Computed values

monoclinic ZrO2 (P21/c), interstitial N atom (N_i), in its lowest form at each charge / DD-r2SCAN (remark: not checked against measurements) / lowest principal value of the elastic dipole tensor for q = -1, E_F = E_VBM (positive = expansive): 5.2 eV / middle eigenvalue of the elastic dipole tensor, charge state -1, E_F at the valence band maximum (positive for lattice expansion): 7.2 eV / maximum eigenvalue of the elastic dipole tensor P_ij for q = -1 and E_F = E_VBM (positive = expansive): 9.6 eV
monoclinic ZnGaInO4 (P2/m), N at the O position next to an interstitial F atom (N_O–F_i), with its cations ordered, in its lowest form at each charge / DD-r2SCAN (remark: the pair may not be bound; not checked against measurements) / lowest principal value of the elastic dipole tensor for q = -2, E_F = E_VBM (positive = expansive): 3.7 eV / middle eigenvalue of the elastic dipole tensor, charge state -2, E_F at the valence band maximum (positive for lattice expansion): 12.2 eV / maximum eigenvalue of the elastic dipole tensor P_ij for q = -2 and E_F = E_VBM (positive = expansive): 17.0 eV